1. [Pt(C2H8N2)2]²⁺ complex in water, square planar, singlet, ligand bound by 4 amine N; ligand, in any protonation state: ethylenediamine: ωB97M-V/SMD//B3LYP-D4 with no outer waters Wiberg bond order between platinum and the ligand's amine nitrogen 0.42